First-principles data

r2SCAN gives La2AlGe in Amm2 an aluminum electric field gradient (V<sub>zz</sub>) of 1.63 ×10²¹ V/m², an EFG asymmetry parameter η at the Al site of 0.76, a modulus of the aluminum nuclear quadrupole coupling e²Qq/h of 5.78 MHz, a frequency of the uppermost Al NQR line of 1.59 MHz, a germanium electric field gradient (V<sub>zz</sub>) of -3.80 ×10²¹ V/m² and an EFG asymmetry parameter η at the Ge site of 0.56.

HSE06 predicts that Cs<sub>3</sub>Ca<sub>2</sub>PaTe<sub>6</sub> in C2/m has a theoretical lowest direct bandgap of 2.41 eV, a theoretical electronic band gap E<sub>g</sub> with SOC included of 2.02 eV and a theoretical direct band gap with SOC of 2.09 eV.

HSE06 gives SrBi<sub>6</sub>O<sub>4</sub>(PO<sub>4</sub>)<sub>4</sub> in P-1 a theoretical lowest direct bandgap of 5.01 eV, a theoretical electronic band gap E<sub>g</sub> with SOC included of 4.39 eV and a theoretical direct band gap with SOC of 4.46 eV.

r2SCAN gives Zr<sub>2</sub>Cu<sub>3</sub>Zn<sub>4</sub> in Fmmm a CIELAB lightness L* of 83, an a* value of 1, a colour coordinate b* of 3 and a CIELAB chroma C* of 3.

r2SCAN+rVV10 gives SrYCuTe₂Se in Cmcm a stiffness coefficient c<sub>44</sub> of 24.0 GPa, a stiffness coefficient c<sub>55</sub> of 26.9 GPa and a stiffness coefficient c<sub>66</sub> of 40.5 GPa.

r2SCAN+rVV10 gives RaPbI<sub>4</sub> in C2/m a distance between the nearest lead and iodine atoms of 3.22 Å and a distance between the nearest radium and iodine atoms of 3.49 Å.

r2SCAN predicts that CaPd2Au in R-3m has a bare Drude plasma energy of 3.64 eV, a minimum Drude plasma frequency over polarization directions of 3.44 eV, a lowest plasmon energy ħω_pl of 7.85 eV, a LSPR quality factor −ε′/ε″ (λ = 633 nm) of 0.35, an absorptance averaged over the solar spectrum in the opaque limit of 40 % and a daylight transmission at 10 nm thickness of 28 %.

r2SCAN predicts that HfAg<sub>2</sub>Zn<sub>9</sub> in R-3m (remark: metallic, and in good metals electrons carry most of the heat) has a ratio of bulk modulus to shear modulus of 2.89, a longitudinal sound velocity of 4.12 km s⁻¹, a sound velocity v<sub>T</sub> (shear mode) of 2.01 km s⁻¹, an average sound velocity of 2.25 km s⁻¹, a Θ<sub>D</sub> of 271 K and a κ<sub>min</sub> of 0.74 W/mK.